First-principles data

Within rev-vdW-DF2, the reaction of adsorbed hfac with adsorbed N2H4 to give adsorbed Hhfac and adsorbed NH2NH on Cu(111) (Hhfac: hexafluoroacetylacetone (enol), hfac: hexafluoroacetylacetonate) is found to have a dTS(N-H), breaking bond of 1.67 Å, an O-H bond length in the transition state (forming bond) of 1.05 Å, an absolute value of the transition-state imaginary frequency, frozen slab of 223 cm⁻¹, a net atomic Bader charges summed over the adsorbate in the transition state of -0.53 e and a ZPE correction to the forward barrier of -0.05 eV.